Crystal & Space group & Method & Nearest neighbours (Sc–O) [Å] & Nearest neighbours (Sc–In) [Å] \\
\hline
Sc3InO & Pmmm & r²SCAN & 2.15 & 3.13 \\